Calculated properties

Calculations on the (001) orthorhombic LiNO₃·3H₂O surface [Cmcm] (top layer half a plane of Li, then O) with r2SCAN+rVV10 yield a shift of the outer Li atoms toward the vacuum, relative to the slab midplane of -0.31 Å.